{"formula": "hexagonal Cs1 I3 Mn1", "sg": "#194", "case": "neutral vacant Mn site, 30-atom simulation cell, with respect to the elemental phases", "xc": "PBE", "remark": "doubtful", "defect formation energy [eV]": 1.66}
{"formula": "SnGe4Te5", "sg": "Cm", "case": "(010) surface, 6.3 Å film", "xc": "PBEsol", "remark": "doubtful: the cell's symmetry or starting geometry may have kept it from a lower structure", "surface energy per unit area [J m-2]": 0.45}
{"formula": "CaCo2As2", "sg": "I4/mmm", "case": "(100) surface, 4.0 Å film", "xc": "PBE", "magnetic moment per atom [μB/atom]": 0.00}
{"formula": "trigonal As1 Ga1 In2 P2", "sg": "#156", "case": "Se on the As site, site fraction 1/4", "xc": "PBE", "remark": "doubtful", "energy of substitution [eV]": 0.10}
{"formula": "hexagonal Nb1 S1 Se1", "sg": "#186", "case": "2D sheet, 2-layer", "xc": "PBE+D3(BJ)", "cleavage energy Ecl [J m-2]": 0.63}
{"formula": "NaLiH2", "sg": "P4/mmm", "xc": "B3LYP", "computed E_gap [eV]": 5.48}
{"formula": "RuPdZnPb", "sg": "P4mm", "case": "neutral Pb-on-Ru antisite, 32-atom cell, from the pure elements", "xc": "PET-OMat-S (machine-learned potential)", "defect formation energy [eV]": 1.09}
{"formula": "monoclinic Hf1 Ni1 P1 Zr1 (010)", "sg": "#11", "case": "3.6-Å-thick slab", "xc": "PBEsol", "vacuum work function [eV]": 3.64}
{"formula": "orthorhombic TiNiSi (010)", "sg": "#62", "case": "5.5-Å-thick slab", "xc": "PW91", "vacuum work function [eV]": 4.17}
{"formula": "orthorhombic Ge1 Si5 W3 (010)", "sg": "#42", "case": "6.8-Å-thick slab", "xc": "LDA", "remark": "doubtful: it includes the strain energy of another functional's geometry", "surface energy per unit area [J m-2]": 2.75}
{"formula": "HfCoNiSi2", "sg": "C2/m", "case": "(010) surface, 7.4 Å film", "xc": "WC", "remark": "doubtful: it includes the strain energy of another functional's geometry", "surface energy per unit area [J m-2]": 2.75}
{"formula": "tetragonal O4 Si1 Ti1 (110)", "sg": "#109", "case": "8.8-Å-thick slab", "xc": "PBE", "average nearest-neighbor distance ⟨dNN⟩ [Å]": 1.764, "slab thickness d between the centres of the outermost atoms [Å]": 8.529, "shortest nearest-neighbor distance [Å]": 1.715}
{"formula": "GaAl2N2As", "sg": "P21", "case": "(100) surface, 5.2 Å film", "xc": "PBE+D3(BJ)", "electron affinity (EA) [eV]": 3.92}
{"formula": "rhombohedral Ga1 In1 S3 (112̄0)", "sg": "#161", "case": "9.5-Å-thick slab", "xc": "HSE06@PBE", "electron affinity (EA) [eV]": 5.16}
{"formula": "cubic Al3 Cu1 (111)", "sg": "#221", "case": "4.5-Å-thick slab", "xc": "r2SCAN+rVV10", "remark": "doubtful", "D(E) averaged from about 0.2 eV below to about 0.2 eV above EF [states/eV per atom]": 0.653}
{"formula": "tetragonal ordered Hf₀.₅Zr₀.₅O₂ (110)", "sg": "#88", "case": "3.6-Å-thick slab", "xc": "MACE-MPA-0 (machine-learned potential)", "surface energy per unit area [J m-2]": 0.83}
{"formula": "orthorhombic Fe1 Ni2 Pt1", "sg": "#47", "xc": "LDA", "lowest zone-centre optic mode frequency (negative when imaginary) [cm⁻¹]": 121.5}
{"formula": "trigonal Al1 Li1 S2", "sg": "#156", "case": "neutral vacant Li site, supercell of 36 atoms", "xc": "B3LYP", "computed width of the largest electronic gap close to EF [eV]": 1.743, "computed energy separation between the highest filled and lowest empty states [eV]": 0.907, "net magnetic moment of the simulation cell (spin only) [μB]": 1, "maximum local spin moment [μB]": 0.169}
{"formula": "MgIn2Se4", "sg": "R-3m", "case": "sheet, 2 layers", "xc": "vdW-DF-cx", "computed direct gap Eg,dir [eV]": 0.488}
{"formula": "cubic ordered In₀.₇₅Ga₀.₂₅As", "sg": "#215", "case": "Fe on the Ga site, site fraction 1/4", "xc": "PBE", "a [Å]": 6.069, "mean dopant–neighbour distance over the 4 closest atoms [Å]": 2.444, "volume change per atom [%]": -0.461}
{"formula": "monoclinic Ni1 Pd1 Si2 (001)", "sg": "#11", "case": "5.9-Å-thick slab", "xc": "PBE", "vacuum work function [eV]": 4.57}
{"formula": "Hf3ZrO8", "sg": "Pmm2", "case": "neutral Li interstitial, 24-atom cell", "xc": "PBE", "remark": "doubtful", "net magnetic moment of the simulation cell (spin only) [μB]": 0.125, "maximum local spin moment [μB]": 0.049}
{"formula": "InGaPSb", "sg": "P3m1", "xc": "r2SCAN+D3(BJ)", "D(E) averaged from about 0.4 eV below to about 0.4 eV above EF [states/eV per atom]": 0.141}
{"formula": "Si2CGe", "sg": "R3m", "case": "neutral C-on-Ge antisite, 28-atom cell, from the pure elements", "xc": "PBEsol", "remark": "doubtful: it includes the strain energy of another functional's geometry", "defect formation energy [eV]": -0.46}